tetragonal Au₆Pd [#123]
functional: DFT (r2SCAN)
imaginary part of the interband dielectric function at 3 eV: 10
imaginary part of the interband dielectric function at 5 eV: 5.2

tetragonal Co₃Fe [#139]
functional: DFT (r2SCAN)
imaginary part of the interband dielectric function at 3 eV: 14
imaginary part of the interband dielectric function at 5 eV: 4.6